Calculated properties

| Crystal | System | Method | Remark | O 1s core-level binding energy shift relative to the O average in the defect-free film [eV] |
|---|---|---|---|---|
| low-density a-InGaZnO4 (ρ = 5.53 g/cm³) | O atom (of a hydroxyl; neighbours Zn at 2.05 Å (which has 5 O), In at 2.22 Å (6 O), In at 2.25 Å (6 O); H at 0.967 Å; 0.97 Å from the defect) at interstitial H (charge +1; as a hydroxyl; nearest metals Zn at 2.6 Å, In at 2.7 Å, In at 2.8 Å, Ga at 3.2 Å and Ga at 3.2 Å) | HSE06 ΔSCF on r2SCAN geometries | a learned potential made the glass; includes a lasting rearrangement of the glass; without the cell's charged background, about 0.2 eV higher per unit of positive charge | 1.39 |